With HSEsol, we obtain for tetragonal AgGaSi2P4 [No. 121] a theoretical smallest valence-to-conduction band separation at the same k-point of 1.31 eV, a density of 3.88 g cm⁻³ and an E_hull (compound itself excluded from the hull) of 49 meV per atom.
With HSE, we obtain for monoclinic LiCaVO4 (lithium calcium vanadium oxide) [No. 9] a theoretical smallest valence-to-conduction band separation at the same k-point of 5.46 eV.
With HSE, we obtain for tetragonal Pt2SI2 [No. 141] a theoretical smallest valence-to-conduction band separation at the same k-point of 2.32 eV.
With HSE, we obtain for trigonal K2Ba4S5 (potassium barium sulfide) [No. 164] a theoretical smallest valence-to-conduction band separation at the same k-point of 3.53 eV.
With r²SCAN, we obtain for tetragonal lithium iron(III) oxide [No. 122] a theoretical smallest valence-to-conduction band separation at the same k-point of 2.64 eV.
Calculations on monoclinic KB2AsO6 [No. 9] with HSE yield a theoretical smallest valence-to-conduction band separation at the same k-point of 4.88 eV and a density of 3.51 g cm⁻³.
With HSE, we obtain for hexagonal Ca2NI [No. 194] a theoretical smallest valence-to-conduction band separation at the same k-point of 3.43 eV, a density of 4.03 g cm⁻³ and an E_hull (compound itself excluded from the hull) of -62 meV per atom.
With r²SCAN+U, we obtain for monoclinic Ag5Ni2Sb2O10 [No. 12] a theoretical smallest valence-to-conduction band separation at the same k-point of 0.69 eV.
Calculations on rhombohedral cadmium hafnate [No. 161] with HSE yield a theoretical smallest valence-to-conduction band separation at the same k-point of 4.07 eV, a density of 8.80 g cm⁻³ and an E_hull (compound itself excluded from the hull) of 7 meV per atom.
Calculations on orthorhombic tetraphosphorus tetrasulfide [No. 36] with r²SCAN+D4 yield a theoretical smallest valence-to-conduction band separation at the same k-point of 2.42 eV.
With HSE, we obtain for orthorhombic Rb2PtS2 (rubidium platinum sulfide) [No. 71] a theoretical smallest valence-to-conduction band separation at the same k-point of 3.06 eV.
With r²SCAN, we obtain for LiHS [I222] a theoretical smallest valence-to-conduction band separation at the same k-point of 4.22 eV.
Calculations on orthorhombic Li2Mg5B4N8 [No. 23] with HSE yield a theoretical smallest valence-to-conduction band separation at the same k-point of 3.98 eV.
Calculations on trigonal LaThO2N [No. 156] with HSE yield a theoretical smallest valence-to-conduction band separation at the same k-point of 3.83 eV.
Calculations on Li4SiO4 [P-43m] with HSE yield a theoretical smallest valence-to-conduction band separation at the same k-point of 7.97 eV.
Calculations on BeCl2 [Pa-3] with r²SCAN0 yield a theoretical smallest valence-to-conduction band separation at the same k-point of 9.19 eV, a density of 1.90 g cm⁻³ and an E_hull (compound itself excluded from the hull) of 16 meV per atom. Measurements on BeCl2 (orthorhombic, Ibam) find a density of 1.9 g/cm³.
Calculations on Zr(HPO3)2 [P-3] with HSE yield a theoretical smallest valence-to-conduction band separation at the same k-point of 6.22 eV.
With r²SCANh, we obtain for tetragonal La3Ti2N5I2 [No. 99] a theoretical smallest valence-to-conduction band separation at the same k-point of 0.49 eV, a density of 5.88 g cm⁻³ and an E_hull (compound itself excluded from the hull) of 370 meV per atom.
Calculations on rhombohedral Cu2TiCl6 (copper titanium chloride) [No. 148] with HSE yield a theoretical smallest valence-to-conduction band separation at the same k-point of 2.10 eV, a density of 2.71 g cm⁻³ and an E_hull (compound itself excluded from the hull) of 45 meV per atom.
With HSE, we obtain for CsRb2YBr6 [Pc] a theoretical smallest valence-to-conduction band separation at the same k-point of 5.86 eV.
Calculations on NaZnSb [P-6m2] with HSE yield a theoretical smallest valence-to-conduction band separation at the same k-point of 1.24 eV, a density of 4.16 g cm⁻³ and an E_hull (compound itself excluded from the hull) of 53 meV per atom.
With HSE, we obtain for trigonal Cu3PtTe2I3 [No. 164] a theoretical smallest valence-to-conduction band separation at the same k-point of 0.71 eV.
Calculations on Ba2BiSbO6 [R-3] with HSE yield a theoretical smallest valence-to-conduction band separation at the same k-point of 4.03 eV, a density of 7.46 g cm⁻³ and an E_hull (compound itself excluded from the hull) of -10 meV per atom.
With r²SCAN+U, we obtain for orthorhombic PdMoF5 (palladium molybdenum fluoride) [No. 38] a theoretical smallest valence-to-conduction band separation at the same k-point of 1.21 eV.